First-principles data

With r2SCAN+rVV10 on rescaled rev-vdW-DF2 geometries, we obtain for titanium replacing one host atom in the outermost plane of the molybdenum (111) surface (remark: the same calculation in rev-vdW-DF2 missed its lab check on pure metals) an E$_{sub}$ (Ti replacing Mo, solid Ti and Mo as references) of -0.81 eV and an E$_{seg}$ (vs. equivalent site 5.2 Å deep, negative when this site is preferred) of -0.25 eV.